DFT results

We ran optB88-vdW on rev-vdW-DF2 geometries on an ordered monolayer of the amine C8H19N (R-NH2 → RNH2*, R = octyl) on bare W(110) (4.72 molecules per nm², 1 per cell) (remark: not checked against measurements) and found that its reaction energy per molecule (from the uncoated surface and the gas, negative if favourable) is -1.95 eV.
We ran BEEF-vdW on rev-vdW-DF2 geometries on an ordered monolayer of the phosphonic acid C12H11O3P (R-PO(OH)2 → RPO3H* + ½ H2, R = biphenyl-4-yl) on (111) face of bare copper (packing density 4.55 molecules/nm², 2 per supercell) (remark: not checked against measurements) and found that its reaction energy per molecule (from the uncoated surface and the gas, negative if favourable) is -1.25 eV and its work function of the uncoated surface is 4.99 eV.
When an ordered monolayer of the phosphonic acid C12H27O3P (R-PO(OH)2 → RPO3H* + ½ H2, R = dodecyl) on (111) face of bare silver (packing density 3.47 molecules/nm², 1 per supercell) is calculated with BEEF-vdW on rev-vdW-DF2 geometries (remark: not checked against measurements), the reaction energy per molecule (from the uncoated surface and the gas, negative if favourable) is -1.49 eV and the work function of the uncoated surface is 4.68 eV.
We ran rev-vdW-DF2 on an ordered monolayer of the thiol C12H26S (R-SH → RS* + ½ H2, R = dodecyl) on pristine TiN(100) (packing density 3.2 molecules/nm², 2 per supercell) (remark: not checked against measurements) and found that its reaction energy per molecule (from the uncoated surface and the gas, negative if favourable) is -2.09 eV, its reaction energy per area (from the uncoated surface and the gas, negative if favourable) is -6.7 eV/nm² and its work function of the uncoated surface is 3.18 eV.
We ran optB88-vdW on rev-vdW-DF2 geometries on an ordered monolayer of the thiol C2H6S (R-SH → RS* + H*, R = ethyl, H* on a surface anion) on pristine Cu$_{2}$O(111) (packing density 4.84 molecules/nm², 3 per supercell) (remark: not checked against measurements; a non-stoichiometric surface may be more stable; the molecules pull a cation off the surface, and may etch it) and found that its reaction energy per molecule (from the uncoated surface and the gas, negative if favourable) is -1.91 eV.
When an ordered monolayer of the thiol C18H38S (R-SH → RS* + H*, R = octadecyl, H* on a surface anion) on bare rutile TiO2(110) (packing density 2.61 molecules/nm², 1 per supercell) is calculated with optB88-vdW on rev-vdW-DF2 geometries (remark: not checked against measurements; sensitive to the slab's thickness), the reaction energy per molecule (from the uncoated surface and the gas, negative if favourable) is -3.00 eV.
We ran BEEF-vdW on rev-vdW-DF2 geometries on an ordered monolayer of the thiol C11H24OS (R-SH → RS* + H*, R = 11-hydroxyundecyl, H* on a surface anion) on bare monoclinic HfO2(-111) (2.29 molecules per nm², 1 per cell) (remark: not checked against measurements) and found that its reaction energy per molecule (from the uncoated surface and the gas, negative if favourable) is -1.82 eV.
We ran BEEF-vdW on rev-vdW-DF2 geometries on an ordered monolayer of the aminosilane C15H35NSi (O-H* + R-SiMe2(NMe2) → O-SiMe2R* + HNMe2, R = undecyl) on α-Al$_{2}$O$_{3}$(0001) hydroxylated to 15.3 bridge-bonded OH per nm² (packing density 3.41 molecules/nm², 2 per supercell) (remark: not checked against measurements) and found that its reaction energy per molecule (from the uncoated surface and the gas, negative if favourable) is 0.52 eV.
When an ordered monolayer of the silanetriol C6H3F5O3Si (O-H* + R-Si(OH)3 → O-Si(OH)2R* + H2O, R = pentafluorophenyl) on α-cristobalite SiO$_{2}$(101) surface with 4.9 single silanol groups per nm² (packing density 2.45 molecules/nm², 1 per supercell) is calculated with r²SCAN+rVV10 on rev-vdW-DF2 geometries (remark: not checked against measurements; the silanes aren't cross-linked), the reaction energy per molecule (from the uncoated surface and the gas, negative if favourable) is -1.15 eV.
We ran rev-vdW-DF2 on an ordered monolayer of the sulfonic acid C8H18O3S (R-SO3H → RSO3* + ½ H2, R = octyl) on (110) face of bare molybdenum (packing density 4.77 molecules/nm², 1 per supercell) (remark: not checked against measurements) and found that its reaction energy per molecule (from the uncoated surface and the gas, negative if favourable) is -3.12 eV, its reaction energy per area (from the uncoated surface and the gas, negative if favourable) is -14.9 eV/nm² and its work function of the uncoated surface is 4.83 eV.
When an ordered monolayer of the alcohol C18H38O (R-OH → RO* + ½ H2, R = octadecyl) on (0001) face of bare ruthenium (packing density 5.29 molecules/nm², 1 per supercell) is calculated with optB88-vdW on rev-vdW-DF2 geometries (remark: not checked against measurements), the reaction energy per molecule (from the uncoated surface and the gas, negative if favourable) is -2.75 eV.
When an ordered monolayer of the thiol C12H23F3S (R-SH → RS* + ½ H2, R = 12,12,12-trifluorododecyl) on (0001) face of bare cobalt (packing density 4.76 molecules/nm², 1 per supercell) is calculated with rev-vdW-DF2 (remark: not checked against measurements), the reaction energy per molecule (from the uncoated surface and the gas, negative if favourable) is -2.67 eV, the reaction energy per area (from the uncoated surface and the gas, negative if favourable) is -12.7 eV/nm² and the work function of the uncoated surface is 5.22 eV.
When an ordered monolayer of the alkene C4H8 (Si-H* + R-CH=CH2 → Si-CH2CH2R*, R = ethyl) on H–Si(111) (one H on each surface Si) (packing density 5.21 molecules/nm², 2 per supercell) is calculated with BEEF-vdW on rev-vdW-DF2 geometries (remark: not checked against measurements), the reaction energy per molecule (from the uncoated surface and the gas, negative if favourable) is -0.91 eV.